Formula & Symmetry & System & Method & Remark & Result \\
\hline
m-ZrO2 & - & Cl–vacancy defect pair (Cl(O)–V(O)), charge 0, spin 1/2, on the O site with 3 Zr at a mean 2.09 Å and the O site with 3 Zr at a mean 2.09 Å, about C1 symmetry, nucleus: O with 4 Zr at 2.11 to 2.29 Å, 2.11 Å from the atom with the most spin & PBEsol on HSE06 geometries & - & isotropic ¹⁷O HFCC 1.71 MHz; axial component of the ¹⁷O hyperfine tensor, (A∥ − A_iso)/2 -6.07 MHz; oxygen-17 quadrupole coupling constant (QCC) -0.33 MHz; N↑ − N↓ in the atom's Voronoi cell 0.069 electrons \\
TaB2 & P6/mmm & Cr incorporated on the Ta sublattice & r2SCAN & not checked against measurements; the ideal crystal is unstable in this method & solution energy of Cr relative to bulk Cr and bulk Ta 0.77 eV \\
α-cristobalite SiO2(101) with 4.9 single silanols per nm² & - & band of the Si-O stretch of O bonded to La and Si (one mode per cell) at the reacting site after the step La-O-H* + HfCl4 → La-O-HfCl3* + HCl (earlier: LaCp3 binds at O-H and loses Cp as CpH, then H2O replaces the grafted group's Cp with OH, releasing CpH (twice)), 1.6 nm² cell & r²SCAN+rVV10 & such values missed their lab check in r2SCAN+rVV10; the product may have lower forms & harm. freq. 1014 cm^-1; harmonic wavenumber after deuteration (H → D) 1021 cm^-1 \\
parallel bilayer of CdI2-type ZnBr2 on ZrSe2 midway between AbC AbC and AbC BcA stacking & - & sites lettered from the bottom, anions in capitals, strained to a common lattice & LDA & not checked against measurements; rough, as the gap is nearly or fully closed & ΔE relative to AbC AbC stacking 21.54 meV per unit cell; vertical distance between the nearest atomic planes of adjacent layers 3.140 angstrom; potential step (top vacuum minus bottom vacuum) 137.2 mV \\
oxygen vacancy near the HfSiO4/Si(001) interface & - & 2.9 Å into the amorphous HfSiO4 from interface 2, the lower (001) face of Si against HfSiO4, at a site bonded to 3 Hf & r2SCAN & one site in one model; one charge is only metastable; includes a wider rearrangement of the stack; the carrier is trapped on other atoms nearby; not converged with the cell's size; the same calculation in HSE06 missed its lab check & thermodynamic charge-state transition energy (+1/0) from the top of the silicon valence band -0.28 eV \\
oxidation of the Si–Ge bond in the SiGe cluster model SiH2(GeH3)-GeH3 by HO2⁻ in water & - & no further explicit waters, etchant at 1 mol/L, an alternative to the lowest path found, multistep oxidation & PBE0-D3(BJ)/SMD//B3LYP-D4 & this method missed its lab check; rough, as a constrained structure stands in for a saddle; with so few waters the barrier may be far off; ωB97M-V's barriers for Ge and SiGe are far above those from measured etch rates & ΔG‡ at 25 °C (maximum rise in G from the reactants or any prior minimum) 42.3 kJ mol⁻¹ \\
Ru on W's site beside an adatom of H in free-standing monolayer 2H-WS2 & - & - & HSE06 & such sites, shapes and spins missed their lab check & N_↑ − N_↓ (q = +1) 0.0 μ_B; distance from Ru to the nearest S atom, charge state q = +1 2.31 angstrom; Bader charge of Ru for the defect in charge state +1 0.46 e; distance from H to the nearest S atom, charge state q = +1 1.36 angstrom; perpendicular height of the H atom above the sheet's outermost atomic plane for q = +1 1.10 angstrom; Bader charge of H for the defect in charge state +1 0.01 e \\
perovskite SrTiO3 with 1 Sr replaced by Pb in a supercell of 8 formula units & - & stress-free, space group R3, pseudocubic axes a ≤ b ≤ c, single domain at 0 K and fixed strain & PBEsol & the same calculation in r2SCAN+rVV10 missed its lab check; a very soft mode makes the permittivity uncertain along one axis; the cell is polar, so this may be a frozen ferroelectric's response; omits the quantum motion that keeps real SrTiO3 non-polar & smallest principal value of the zero-frequency dielectric tensor 102; second-largest principal static dielectric constant 215; largest eigenvalue of the static dielectric tensor 215 \\
hydroxylated monoclinic HfO2(-111), with 2.3 terminal OH and 2.3 bridging OH per nm² & - & reaction O-H* + VCl4 → O-VCl3* + HCl (first ligand exchange), 1.31 nm² cell & HSE06-D3(BJ)//r²SCAN+rVV10 & r2SCAN+rVV10 missed its lab check on barriers; a higher saddle may lie on the way; a lower path may exist; no saddle was found; other bonds change too & activation barrier relative to the start of the reaction pathway 2.25 eV \\
polar orthorhombic HfO2 (space group 29) with cation-site Gd at 12.5% and compensating O vacancies on 3.12% of the O sublattice & - & clamped to the polar phase's (001) plane at 0% biaxial strain, in its own lowest orientation, one quasi-random Hf28Gd4O62 cell & LDA & not checked against measurements & relative energy with respect to the ferroelectric Pca2_1 film 0.0 meV per formula unit \\
amorphous Ga-Zn mixed oxide with a molar Ga-to-Zn ratio of 2:1 & - & O atom (bonded to 1 Ga and 2 Zn; 2.84 Å from the defect) at interstitial H (charge -1; as H on metal; nearest metals Zn at 1.6 Å, Zn at 1.7 Å, Zn at 2.8 Å, Ga at 3.0 Å and Zn at 3.1 Å) & HSE06 on r²SCAN geometries & such values missed their lab check; a learned potential made the glass; usually not the lowest form at this charge & electric quadrupole coupling constant C_Q of the O-17 nucleus 4.48 MHz \\
single-layer α-In2Se3-structured In2S2Se with atomic planes S/In/Se/In/S from the bottom up & - & relaxed from a polar start, fourfold metal below and sixfold above & LDA & not checked against measurements; another form is lower than the polar one & lattice constant a 3.867 angstrom; thickness between the outermost atomic planes 6.50 angstrom; z_X,mid − (z_M1 + z_M2)/2 0.399 angstrom; out-of-plane 2D polarization (positive upward) -11.99 pC/m; electrostatic potential difference (top vacuum minus bottom vacuum) -1.354 V \\
zircon-type ZrSiO4 & - & N–P defect pair (N(O)–P(Si)), charge -1, spin 1/2, about C1 symmetry, nucleus: Zr with 8 O at 2.20 to 2.32 Å, with the most spin & HSE06 & hardly checked against measurements for such a metal; this charge is never the stable one; much of the isotropic part may be the PAW potential's error; the isotropic part is numerically unsure by about 3 MHz; the orbital term is left out, and may be large; the isotropic part lacks core polarization & ⁹¹Zr hyperfine interaction tensor eigenvalue closest to zero 136 MHz; intermediate-magnitude principal value of the ⁹¹Zr hyperfine tensor 136 MHz; ⁹¹Zr hyperfine interaction tensor eigenvalue of greatest magnitude 218 MHz \\
zinc-blende InP & F-43m & O on P's site next to a vacancy of In, charge -1, spin 1/2, about Cs symmetry, nucleus: P with 4 In at 2.56 to 2.58 Å, 4.06 Å from the atom with the most spin, mean of 2 alike & HSE06 & - & N↑ − N↓ in the atom's Voronoi cell 0.041 electrons; integrated s spin density inside the atomic PAW sphere 0.002 electrons; integrated p spin density inside the atomic PAW sphere 0.023 electrons \\
dissociation of adsorbed CH3OH into adsorbed CH3 and adsorbed OH on Rh(211) bearing 1.7 acetylacetonate ligands per nm² & - & 1.78 nm² cell, acac: acetylacetonate & RPBE//rev-vdW-DF2 & - & energy barrier for the surface reaction from the adsorbed initial state 1.79 eV; E_a of the reverse step, with the products adsorbed apart as the reference 2.29 eV; transition-state energy relative to the gas-phase reactant 1.42 eV \\
MoS2 & - & recoiling Mo atom, 2H polytype, bonded to 6 S, 150-atom cell at 0 K, at r2SCAN+rVV10's lattice, kicked along [1 -0.71 -0.29 -0.73], 24° from pointing at a bonded neighbour, on a line that passes 1.0 Å from the S atom 2.2 Å ahead, one trajectory after a recoil of 20.6 eV & r²SCAN molecular dynamics & - & displacement of the primary knock-on atom from its lattice site at 70.85 fs 2.59 angstrom; displacement of the primary knock-on atom from its lattice site at 100.66 fs 3.18 angstrom; displacement of the primary knock-on atom from its lattice site at 155.01 fs 3.68 angstrom; displacement of the primary knock-on atom from its lattice site at 227.6 fs 3.61 angstrom; displacement of the primary knock-on atom from its lattice site at 341 fs 3.29 angstrom; displacement of the primary knock-on atom from its lattice site at 509.85 fs 2.94 angstrom \\
Ta diffusion along the (11-22)[1-100] symmetric tilt grain boundary in hcp Ru & - & - & RPBE & the same calculation in r2SCAN missed its lab check & segregation energy relative to the most stable site in bulk Ru (negative = favourable) -0.32 eV \\
reaction AlH(N(CH3)2)* → AlH* + N(CH3)2* on Al-terminated D023-ZrAl3(110) & - & - & harmonic transition-state theory on rev-vdW-DF2 & this method missed its lab check on barriers & log10 k_f(200 °C) in s⁻¹ 5.5; log10 k_f(300 °C) in s⁻¹ 7.0; log10 k_f(400 °C) in s⁻¹ 8.0; log10 k_b (s⁻¹ per site, unit coverages) at 300 °C 6.3 \\
the aqueous cleavage of the Hf-O bond of Hf(OH)3-OHf(OH)3 (a cluster model of HfO2) by HF & - & 2 further explicit waters, etchant at 1 mol/L, a path on which the metal first binds the new group & ωB97M-V/SMD//B3LYP-D4 & this method missed its lab check; the change with temperature is unreliable; the metal has fewer neighbors than in many solids, so may react far more easily than its film; the metal may hold too few waters; ωB97M-V's barriers on metals are below measured ones; forms with a further bridge, which can be much lower, were left out & ΔG‡ at 80 °C (maximum rise in G from the reactants or any prior minimum) 53.9 kJ mol⁻¹; lg(k/s⁻¹) per bond from Eyring theory at 80 °C and c(etchant) = 1 mol/L 4.9 \\
W & Pm-3n & vacancy-assisted Sc migration, on W's site, paired with a vacancy of W & PBEsol on r²SCAN geometries & the same calculation in r2SCAN missed its lab check on differences between solutes & diffusion activation energy at the equilibrium vacancy concentration 6.55 eV; extrinsic diffusion activation energy (fixed vacancy concentration) 2.80 eV \\
gas-phase dissociation NbCl5(NCMe)⁺ → NbCl5⁺ + MeCN & - & NCMe: acetonitrile & ωB97M-V//ωB97X-D3(BJ) & not checked against measurements & 0 K dissociation energy 1.62 eV \\
amorphous Ga-Zn mixed oxide with a molar Ga-to-Zn ratio of 5:1 & - & O vacancy holding two H (charge +1; as two H on metals; the missing O was bonded to 2 Ga and 1 Zn; nearest metals Ga at 1.8 Å, Ga at 2.2 Å, Zn at 2.3 Å, Ga at 2.9 Å and Ga at 3.2 Å) & HSE06 & not checked against measurements; a learned potential made the glass; the structure isn't a minimum in HSE06 & energy with respect to the mean of the two adjacent charge states (positive means this state is never stable) 2.10 eV \\
substrate-free ZrO2 film 6 cation layers thick, cut parallel to the (001) plane of the monoclinic P21/c crystal & - & 2×1 cell, bare, doped with 1 Ba for Zr and 1 O vacancy per 54 Å² cell, dopants in the second cation layer & PBEsol on r²SCAN+rVV10 geometries & not checked against measurements; includes a lasting rearrangement of the host & dopant solution energy per Ba atom, rock-salt BaO consumed and monoclinic ZrO2 released 0.384 eV per Ba; E_vac offset change vs. undoped film (dopant-side face − far face) -0.46 eV \\
amorphous In-Ga-Zn-O (In:Ga:Zn = 4:1:1) & - & O atom (bonded to 3 In; 3.08 Å from the defect) at an O vacancy with one H 3.7 Å away (charge -1; as H on metal; the missing O was bonded to 4 In; the metals nearest to the vacant site are Ga at 1.7 Å, In at 1.7 Å, In at 1.8 Å, In at 3.2 Å and Zn at 3.6 Å) & r2SCAN & such values missed their lab check; a learned potential made the glass; it may ionize in a larger cell; metals trap two of the electrons, and in HSE06 such forms are almost never as stable as charge +1 & electric quadrupole coupling constant C_Q of the O-17 nucleus 4.25 MHz; quadrupolar asymmetry 0.25 \\